DFT results

* zinc-blende Ge0.5Si0.5, Se-for-Ge substitution (Se_Ge), ordered model, q = +2: r2SCAN distance from Se to Si (the 4 nearest Si) 2.53 Å, stretching force constant between Se and Si (the 4 nearest Si) 2.2 eV/Å²